Calculated properties

Al(CH3)F2(ads) → Al(CH3)F(ads) + F(ads) on the Rh(211) surface | r2SCAN+rVV10//rev-vdW-DF2 (remark: the same calculation in rev-vdW-DF2 missed its lab check; the slab's lower magnetic state isn't used) | activation barrier from the adsorbed reactant 0.99 eV | energy of the transition state relative to the gas-phase reactant -1.31 eV
AlMe2Cl adsorbed on β-Si3N4(0001) with 6.0 Cl and 6.0 NH per nm², coverage 0.67 per nm², intact | r2SCAN+rVV10 (remark: not checked against measurements; counts from the monomer, though the vapour can be largely dimers; at best metastable, as a reacted form is lower in r2SCAN+rVV10) | adsorption energy (negative if bound) -0.43 eV
acid-hydrolytic rupture of the Si–N linkage of Si(NH2)F2-NHSiH3 (a molecular model of silicon nitride) by H3O⁺ in aqueous media, associative attack at 1 molar etchant, with 3 more water molecules included explicitly | ωB97M-V/SMD//B3LYP-D4 (remark: this method missed its lab check) | Gibbs energy of the fourth transition state relative to the separated reactants (Si-O forms, 25 °C) -17.8 kJ/mol | Gibbs energy of the fourth intermediate relative to the separated reactants (adduct, 25 °C) -46.5 kJ/mol | Gibbs energy of the fifth transition state relative to the separated reactants (Si-N breaks and H transfer, 25 °C) -4.0 kJ/mol | Gibbs energy of the product complex relative to the separated reactants (25 °C) -75.2 kJ/mol
the gas-phase ion-pair formation e⁻ + ZrCl(OEt) → ZrCl⁺ + OEt⁻ + e⁻ | ωB97M-V//ωB97X-D3(BJ) (remark: not checked against measurements; a ground state's spin is unsure) | thermochemical threshold energy at 0 K 10.14 eV
SiHCl(ads) → SiH(ads) + Cl(ads) on the Ru(0001) surface | harmonic transition-state theory on rev-vdW-DF2 (remark: this method missed its lab check on barriers; the barrier may be far too high, as the path may not begin at the reactant's lowest pose) | log10 of the forward rate constant in s⁻¹ (200 °C) 8.6 | log10 of the forward rate constant in s⁻¹ (300 °C) 9.3 | log10 of the forward rate constant in s⁻¹ (400 °C) 9.8 | log10 of the backward rate constant in s⁻¹ (300 °C, per site at unit coverages) 5.8
amorphous In-Ga-Zn oxide (In:Ga:Zn = 3:1:2), O atom (neighbours Ga at 1.95 Å (which has 5 O), In at 2.06 Å (5 O), In at 2.10 Å (6 O)), defect-free, quenched sample 1, 1 eV broadening, energy scale calibrated to ZnO's measured peak | r2SCAN with half a core hole (remark: such values missed their lab check; a learned potential made the glass) | onset of the O K-edge absorption (where the cross-section reaches 0.25 Mb) 531.56 eV | centroid of the O K-edge absorption (over 528 to 548 eV) 538.53 eV | peak energy of the O K-edge absorption (1st of 3 peaks) 534.7 eV | peak energy of the O K-edge absorption (2nd of 3 peaks) 540.1 eV | peak energy of the O K-edge absorption (3rd of 3 peaks) 544.5 eV
gas-phase dissociative electron attachment e⁻ + Zr(allyl)Cl3 → ZrCl3 + allyl⁻ | r2SCAN-D4//ωB97X-D3(BJ) (remark: not checked against measurements) | thermochemical threshold energy at 0 K 2.23 eV
(0001) face of low quartz (α-SiO2), terminated by geminal silanols at 9.7 per nm², C atom (in CH2; bonded to 2 H, and to O and Si of the surface) of reacted CH2 (turned into CH3O (with OH from the slab, on Si)), adsorbate coverage of 0.70 per nm² | HSE06 ΔSCF on r2SCAN+rVV10 geometries (remark: not checked against measurements; other products may be lower) | core-level C 1s binding-energy shift (relative to C bonded to 4 H in gaseous CH4) 0.90 eV
amino-functionalized (001) facet of monoclinic-phase HfO2, carrying 3.8 NH2 bridges and 3.8 OH bridges per nm², C atom (in C2H3O2; bonded to 2 O and C) of reacted acetic acid (split into C2H3O2 (on Hf) and H (on N)), adsorbate coverage of 0.95 per nm² | r2SCAN ΔSCF on r2SCAN+rVV10 geometries (remark: not checked against measurements; the surface is metastable, as it has a lower form; other products may be lower; less sure, as electrons probably drifted into a level that the hole pulls down) | core-level C 1s binding-energy shift (relative to C bonded to 2 O and C in gaseous AcOH) -2.10 eV | final-state (screening) part of the C 1s shift (relative to C bonded to 2 O and C in gaseous AcOH) -1.77 eV
CuAu-I ordered InGaAs2 (space group P-4m2), vacancy of In, an ordered alloy, in its lowest form at each charge | r²SCAN (remark: not checked against measurements) | relaxation volume (charge -1, Fermi level at the valence band top) -26.8 Å³ | relaxation volume (charge -1, Fermi level at the conduction band bottom) -42.2 Å³ | slope of the formation energy with tensile biaxial strain in the (001) plane (charge -1, Fermi level at the valence band top) 246 meV/% | slope of the formation energy with tensile strain under uniaxial stress along [100] of the tetragonal cell (charge -1, Fermi level at the valence band top) 121 meV/%
non-crystalline In–Ga–Zn oxide with [In]:[Ga]:[Zn] = 4:2:3, O atom (bonded to 1 In, 1 Ga and 1 Zn at 1.85 to 2.14 Å), defect-free, melt-quenched sample 3 | r²SCAN (remark: such values missed their lab check; a learned potential made the glass) | quadrupole coupling C_Q of ¹⁷O 4.53 MHz | field-gradient asymmetry η 0.20
amorphous Al2O3 with 7.2 OH per nm², GaCl3 adsorbed on a full inhibitor layer of (dimethylamino)trimethylsilane (bound by SiMe3(NMe2) + H* → SiC3H9* + C2H7N; 2.7 per nm²), less one molecule per cell,, 1.11 nm² cell | optB88-vdW//r2SCAN+rVV10 (remark: not checked against measurements; one patch of a glass that a learned potential made; the slab has a lower form) | molecular adsorption energy (negative if bound) -2.17 eV
reaction Ta((CH3)3CN)(N(CH3)2)2(NH3)* → Ta((CH3)3CN)(HN(CH3)2)(N(CH3)2)(NH2)* on N-terminated ε-TaN(10-11) | rev-vdW-DF2 (remark: this method missed its lab check) | activation barrier from the adsorbed reactant 0.79 eV
(001)-oriented polar orthorhombic Hf0.5Zr0.5O2 (space group Pca2_1) between short-circuited (110)-oriented tungsten electrodes, 8 cation planes, ordered cation sublattice, film's in-plane lattice imposed on bcc W, abrupt monodomain model, top interface with Al on all outermost cation sites and a deficit of 1/2 O per such site, P (from cubic fluorite) pointing away from the bottom interface | LDA on r2SCAN+rVV10 geometries (remark: not checked against measurements) | shift of the top interface's electron barrier from the stoichiometric interface's -0.38 eV
bare W(110), C atom (in C8H13Pt; bonded to 3 C and Pt) of reacted Pt(MeCp)Me3 (split into C8H13Pt (on W) and CH3 (on W)), coverage 0.88 per nm² | RPBE ΔSCF on r2SCAN+rVV10 geometries (remark: its lab check passed, but had no case like this; other products may be lower) | core-level C 1s binding energy (from the Fermi level, calibrated to one measured line) 284.51 eV
F on O's site in amorphous In-Zn oxide (In:Zn = 1:1), at an O site originally bonded to In at 2.08 Å, In at 2.09 Å, In at 2.26 Å, In at 2.33 Å, Fermi level at the conduction band minimum, against ½F2 and ½O2 | HSE06 (relaxed in HSE06) (remark: a learned potential made the glass; not checked against measurements; one site in one model) | formation energy (charge +1) -1.61 eV